{"formula": "Rh(hfac)(CO)2 adsorbed on Rh(111) precovered with 7.6 O per nm²", "case": "1.57 nm² cell, hfac: hexafluoroacetylacetonate", "xc": "RPBE//rev-vdW-DF2", "remark": "the same calculation in rev-vdW-DF2 missed its lab check on clean surfaces; the layer rearranges into a higher form than its reference, and a lower one may exist; the layer has a lower arrangement that the search missed; the search may have missed a lower arrangement of the layer", "adsorption energy ΔE_ads (exothermic negative) [eV]": 0.38, "shift in adsorption energy vs. the clean surface (positive if weaker) [eV]": 0.78}
{"formula": "H2O* on Al/Ru-terminated RuAl(110)", "xc": "optB88-vdW//rev-vdW-DF2", "remark": "the same calculation in rev-vdW-DF2 missed its lab check", "adsorption energy ΔE_ads (exothermic negative) [eV]": -0.53}
{"formula": "NH3 adsorbed on Mo(321) precovered with 10.8 F per nm²", "case": "1.11 nm² cell", "xc": "rev-vdW-DF2", "remark": "this method missed its lab check on clean surfaces", "adsorption energy ΔE_ads (exothermic negative) [eV]": -0.81, "shift in adsorption energy vs. the clean surface (positive if weaker) [eV]": 0.37}
{"formula": "InMe3 adsorbed on hydroxylated monoclinic ZrO2(-111), with 2.3 terminal OH, 2.3 bridging OH and 2.3 H2O per nm²", "case": "coverage 0.75 per nm², intact", "xc": "rev-vdW-DF2//r²SCAN+rVV10", "remark": "not checked against measurements; a bond of the surface opens", "adsorbate binding energy E_b (more negative = stronger binding) [eV]": -0.78}
{"formula": "chd adsorbed on Ir(111) precovered with 5.8 CO per nm²", "case": "1.03 nm² cell, chd: 1,3-cyclohexadiene", "xc": "RPBE//rev-vdW-DF2", "remark": "the same calculation in rev-vdW-DF2 missed its lab check on clean surfaces; the layer rearranges into a higher form than its reference, and a lower one may exist", "adsorption energy ΔE_ads (exothermic negative) [eV]": 0.55, "shift in adsorption energy vs. the clean surface (positive if weaker) [eV]": 1.36}
{"formula": "Co(acac)3 adsorbed on Co/Si-terminated CoSi(100) precovered with 2.6 CH3 per nm²", "case": "1.56 nm² cell, acac: acetylacetonate", "xc": "optB88-vdW//rev-vdW-DF2", "remark": "the same calculation in rev-vdW-DF2 missed its lab check on clean surfaces", "adsorption energy ΔE_ads (exothermic negative) [eV]": -2.09, "shift in adsorption energy vs. the clean surface (positive if weaker) [eV]": 0.23}
{"formula": "CH3OH adsorbed on Ru(10-15) precovered with 1.8 (EtCp) per nm²", "case": "1.69 nm² cell", "xc": "rev-vdW-DF2", "remark": "this method missed its lab check on clean surfaces", "adsorption energy ΔE_ads (exothermic negative) [eV]": -0.77}
{"formula": "HBr adsorbed on bare GaP(110)", "case": "coverage 0.80 per nm², intact", "xc": "r²SCAN+rVV10", "remark": "this method missed its lab check; at best metastable, as a reacted form is lower in r2SCAN+rVV10", "adsorbate binding energy E_b (more negative = stronger binding) [eV]": -0.43}